Computed values

We ran HSE06 on NbVMo₄ in No. 11 and found that its electronic DOS in a window of about ±0.4 eV centered on the Fermi energy is 0.436 states/eV per atom.
We ran PBEsol on Co₂Si₃ in No. 116 and found that its electronic DOS in a window of about ±0.4 eV centered on the Fermi energy is 0.659 states/eV per atom.
We ran r2SCAN on Ta2MoSi2C5 in P3m1 (P3m1 order with 43% unlike pairs) and found that its electronic DOS in a window of about ±0.4 eV centered on the Fermi energy is 0.411 states/eV per atom.
When Ag₃ZrSe₄ in No. 7 is calculated with PBEsol, the electronic DOS in a window of about ±0.4 eV centered on the Fermi energy is 0.399 states/eV per atom and the energy relative to the ordered Fmm2 structure is 3.040 meV/atom.
We ran PBEsol on LaSc₂O₄ in No. 63 and found that its electronic DOS in a window of about ±0.4 eV centered on the Fermi energy is 0.280 states/eV per atom, its Voigt–Reuss–Hill shear modulus is 87.91 GPa, its VRH Young's modulus is 225.0 GPa, its ν_VRH is 0.280, its isotropic aggregate VP is 7.180 km s⁻¹ and its transverse sound velocity vt of the polycrystalline aggregate is 3.969 km s⁻¹.
When Sc₈Fe₃RuPd₄ in No. 139 ([001] axis strained uniaxially by +1%) is calculated with r2SCAN, the electronic DOS in a window of about ±0.4 eV centered on the Fermi energy is 0.338 states/eV per atom, the elastic strain energy is 0.816 meV/atom and the longitudinal stress in uniaxial tension (+) or compression (−) is 1.776 GPa.
We ran r2SCAN on Sr₇In₃O₂ in No. 65 ([100] axis strained uniaxially by -2%) and found that its electronic DOS in a window of about ±0.4 eV centered on the Fermi energy is 0.383 states/eV per atom, its elastic strain energy is 2.267 meV/atom and its longitudinal stress in uniaxial tension (+) or compression (−) is -1.176 GPa.
We ran PBEsol on TiVWCo₉ in No. 160 (-2.4% (112̄0) biaxial strain) and found that its electronic DOS in a window of about ±0.4 eV centered on the Fermi energy is 1.072 states/eV per atom, its elastic strain energy is 21.71 meV/atom and its direction-averaged in-plane stress σip (positive for tension) is -13.61 GPa.
When Mn₂CoSi₃ in No. 65 ([100] axis strained uniaxially by +3%) is calculated with PBEsol, the electronic DOS in a window of about ±0.4 eV centered on the Fermi energy is 0.659 states/eV per atom, the largest local spin magnetic moment μ_spin is 1.605 Bohr magnetons and the longitudinal stress in uniaxial tension (+) or compression (−) is 7.270 GPa.
When HfSbTe4 in P-3m1 (C2/m order with 0% unlike pairs) is calculated with r²SCAN+D3(BJ), the electronic DOS in a window of about ±0.4 eV centered on the Fermi energy is 0.392 states/eV per atom and the E_rel (reference: C2/m ordering, 67% unlike pairs) is -6.140 meV/atom.
When LaB₆ in No. 221 is calculated with PBEsol+SOC, the electronic DOS in a window of about ±0.4 eV centered on the Fermi energy is 0.136 states/eV per atom.
When Ta₂TiVO₈ in No. 65 is calculated with r2SCAN, the electronic DOS in a window of about ±0.4 eV centered on the Fermi energy is 0.352 states/eV per atom, the spin polarisation near the Fermi level is 72.89 % and the largest local spin magnetic moment μ_spin is 2.050 Bohr magnetons.
When Cu₂FeGeSe₄ in No. 31 is calculated with PBEsol (remark: not the ground state), the electronic DOS in a window of about ±0.4 eV centered on the Fermi energy is 0.430 states/eV per atom, the spin polarisation near the Fermi level is -54.27 % and the largest local spin magnetic moment μ_spin is 3.018 Bohr magnetons.
When TiFe₆Ge₄Si₂ in No. 191 is calculated with r2SCAN (remark: doubtful: this method may have relaxed the cell to another structure than the given one), the electronic DOS in a window of about ±0.4 eV centered on the Fermi energy is 0.541 states/eV per atom and the largest local spin magnetic moment μ_spin is 2.333 Bohr magnetons.
When Cu₂C₃S₃ in No. 2 (pressurized to 6 GPa) is calculated with HSE06, the electronic DOS in a window of about ±0.4 eV centered on the Fermi energy is 0.132 states/eV per atom.
We ran r²SCAN+SOC on Ni₂GeS₄ in No. 227 (-3% (001) biaxial strain) and found that its electronic DOS in a window of about ±0.4 eV centered on the Fermi energy is 0.663 states/eV per atom and its direction-averaged in-plane stress σip (positive for tension) is -0.398 GPa.
We ran PBEsol on IrNi₃Co₆Al₂ in No. 156 and found that its electronic DOS in a window of about ±0.4 eV centered on the Fermi energy is 1.238 states/eV per atom, its spin polarisation near the Fermi level is -48.26 % and its largest local spin magnetic moment μ_spin is 1.701 Bohr magnetons.
When Ag9Cu3Sn4 in Pm is calculated with PBEsol, the electronic DOS in a window of about ±0.4 eV centered on the Fermi energy is 0.240 states/eV per atom.
When PdPtCu4Zn6 in I4/mmm is calculated with PBEsol, the electronic DOS in a window of about ±0.4 eV centered on the Fermi energy is 0.301 states/eV per atom.
When Sc6IrCo5 in Cmmm (+4.5% uniaxial strain along [001], other dimensions held) is calculated with r2SCAN, the electronic DOS in a window of about ±0.4 eV centered on the Fermi energy is 0.572 states/eV per atom, the spin polarisation near the Fermi level is -25.26 % and the largest local spin magnetic moment μ_spin is 1.244 Bohr magnetons.
We ran r²SCAN+D3(BJ) on WSnS₄ in No. 59 and found that its electronic DOS in a window of about ±0.4 eV centered on the Fermi energy is 0.306 states/eV per atom.
When UTcC2 in Pnma is calculated with HSE06, the electronic DOS in a window of about ±0.4 eV centered on the Fermi energy is 0.659 states/eV per atom.
We ran BLYP on Ru2TaVO8 in Imm2 and found that its electronic DOS in a window of about ±0.4 eV centered on the Fermi energy is 0.445 states/eV per atom.
We ran HSE12s on URh₂Ge₂ in No. 139 ([100] axis strained uniaxially by +2.4%) and found that its electronic DOS in a window of about ±0.4 eV centered on the Fermi energy is 0.368 states/eV per atom and its largest local spin magnetic moment μ_spin is 2.114 Bohr magnetons.